RbIr2As2 in #139 by PBEsol → formation energy -0.41 eV/atom